Computed values

We ran r2SCAN shifted to the HSE06 gap on NaCN phase III and found that its direct optical absorption onset E<sub>onset</sub> at 1 μm⁻¹ is 7.09 eV, its theoretical absorption onset relative to the band gap is 0.24 eV, its direct optical absorption onset E<sub>onset</sub> at 10 μm⁻¹ is 7.12 eV, its direct absorption coefficient at 589 nm is 0.00 per μm and its limiting efficiency of a 0.5-micrometre-thick solar cell based on the direct absorption spectrum is 0.0 %.

When RaPaO<sub>2</sub>N (P4/mmm, #123) is calculated with r2SCAN shifted to the HSE06 gap, the direct optical absorption onset E<sub>onset</sub> at 1 μm⁻¹ is 3.99 eV, the theoretical absorption onset relative to the band gap is 0.66 eV, the direct optical absorption onset E<sub>onset</sub> at 10 μm⁻¹ is 4.57 eV, the direct absorption coefficient at 589 nm is 0.00 per μm and the limiting efficiency of a 0.5-micrometre-thick solar cell based on the direct absorption spectrum is 0.1 %.